First-principles data

Task: estimate the ωB97X-D3(BJ) result for the gas-phase silylation Ir(cod)Cp + SiH4 → Ir(SiH3)(cod) + CpH (cod: 1,5-cyclooctadiene).
Answer: distance between the Ir and C atoms of the reacting bond in the first reactant 2.19 Å, Ir-C Mayer BO (reacting bond, reactant 1) 1.99, Ir partial charge in the first reactant (Hirshfeld scheme) 0.19 e, second reactant's reacting H–Si bond length 1.48 Å and Mayer bond index for the H-Si bond that reacts in the second reactant 0.96

Q: What does ωB97X-D3(BJ) give for the gas-phase ligand exchange Ir(cod)Cp + AlCl3 → Ir(cod)Cl + AlCpCl2 (cod: 1,5-cyclooctadiene)?
A: The distance between the Ir and C atoms of the reacting bond in the first reactant is 2.19 Å, the Ir-C Mayer BO (reacting bond, reactant 1) is 1.99, the Ir partial charge in the first reactant (Hirshfeld scheme) is 0.19 e, the second reactant's reacting Al–Cl bond length is 2.07 Å, the Mayer bond index for the Al-Cl bond that reacts in the second reactant is 1.27 and the Al Hirshfeld charge (reactant 2) is 0.54 e.